Simulation summary

Formula	System	Functional	Remark	Site-averaged magnitude of the ⁷¹Ga NMR quadrupolar coupling C_Q (6 such Ga sites) [MHz]	⁷¹Ga QCC magnitude (C_Q), min. of 6 sites where the metal is Ga [MHz]	Upper end of the range of unsigned ⁷¹Ga quadrupole couplings C_Q at 6 such gallium sites [MHz]	SD (1σ) of absolute ⁷¹Ga C_Q values (6 Ga sites) [MHz]
amorphous phase of InGaZnO4 (3 K/ps quench)	nearest metal to an H on metal at interstitial H (charge -1)	r2SCAN	such values missed their lab check; a learned potential made the glass; some sites include a lasting rearrangement of the glass; most sites probably have a lower form	14.4	7.1	26.9	7.8